Calculated properties

According to rev-vdW-DF2, an ordered monolayer of the phosphonic acid C11H25O3P (R-PO(OH)2 → RPO3H* + ½ H2, R = undecyl) on clean NiAl(110) surface (4.33 molecules/nm², 1 per cell) (remark: this kind of calculation missed its lab check; such tilts were far too large) has a tilt angle of the tails relative to the surface normal of 37 °.